Computed values

- otherwise hydrogen-covered silicon (110) surface, reaction Cl* + H* → HCl(g) (recombinative desorption) at two bonded surface atoms (Si-Cl and Si-H), A = 1.25 nm² per surface cell: r²SCAN+rVV10 ZPE correction to the barrier -0.06 eV, ZPE correction to the reaction energy, with separated products as the final state -0.09 eV
- Cl-terminated Si0.5Ge0.5(001)-(2×1), pseudomorphically strained to Si (−2.0%), reaction GeH4(g) + Cl* → H* + GeH3Cl(g) (exchange with a surface group; the two bonds swap partners) at a surface Si atom, A = 2.36 nm² per surface cell: r²SCAN+rVV10 (remark: one random arrangement of the alloy) ΔZPE‡ (transition state minus adsorbed state) 0.00 eV, zero-point correction to ETS, with the separated reactants as the zero of energy 0.02 eV, ZPE contribution to the adsorption energy of the precursor state before reaction 0.02 eV, ZPE correction to the reaction energy, separated reactants → separated products 0.03 eV